First-principles data

formula  symmetry  theory  result
CsAu3S2  P-3m1  HSE06  calculated smallest direct gap 2.70 eV; calculated E<sub>gap</sub> with SO coupling 2.40 eV
IrTeBr  P-3m1  HSE06  calculated smallest direct gap 2.14 eV